Compound & Symmetry & System & Theory & Remark & Equilibrium E_a for Mo-vacancy-assisted diffusion from the ground-state site, Mo-rich [eV] & Q (V_Mo mechanism, equilibrium, P-rich, from the most stable site) [eV] \\
\hline
MoP & P-6m2, #187 & Fe impurity, rich limits set by the pure elements or spontaneous vacancies, ignoring other compounds & r²SCAN & this method missed its lab check & 6.06 & 4.64 \\